{"formula": "Be11C4N2", "sg": "C2/m", "xc": "r2SCAN meta-GGA", "calculated lowest direct bandgap [eV]": 2.13}
{"formula": "V2P2O7", "sg": "C2/m", "xc": "r2SCAN+rVV10", "calculated lowest direct bandgap [eV]": 2.72}
{"formula": "BaB2O3F2", "sg": "P321", "xc": "DFT (PBE)", "calculated lowest direct bandgap [eV]": 6.92}
{"formula": "LuLaSeS2", "sg": "Pnma", "xc": "DFT (PBE)", "calculated lowest direct bandgap [eV]": 0.65}
{"formula": "ordered ZrI1.5Br0.5", "sg": "P21/m", "xc": "HSE06 hybrid DFT", "calculated lowest direct bandgap [eV]": 0.70}
{"formula": "ZnLaNS", "sg": "R3m", "xc": "r2SCAN+rVV10", "calculated lowest direct bandgap [eV]": 2.58}
{"formula": "K2Hg3Se4", "sg": "C222", "experiment": "K2Hg3Se4 (orthorhombic, Pbcn): density 6.42 g/cm³ (153 K, X-ray density, X-ray diffraction)", "xc": "HSE06 hybrid DFT", "calculated lowest direct bandgap [eV]": 0.97, "D_calc [g/cm3]": 6.06, "E_compound − E_competing phases [meV/atom]": 97}
{"formula": "Fr2RbCdF5", "sg": "P4/mmm", "xc": "HSE06 hybrid DFT", "calculated lowest direct bandgap [eV]": 5.95}
{"formula": "HfCaN2", "sg": "R-3m", "xc": "HSE06 hybrid DFT", "calculated lowest direct bandgap [eV]": 2.34, "D_calc [g/cm3]": 7.88, "E_compound − E_competing phases [meV/atom]": -185}
{"formula": "Sc(SO4)Br", "sg": "C2/c", "xc": "HSE06 hybrid DFT", "calculated lowest direct bandgap [eV]": 5.04}
{"formula": "BaNiCo3O8", "sg": "R-3m", "xc": "r2SCAN+U", "calculated lowest direct bandgap [eV]": 0.36}
{"formula": "AuLuTe2", "sg": "P3m1", "xc": "r2SCAN meta-GGA", "calculated lowest direct bandgap [eV]": 0.98}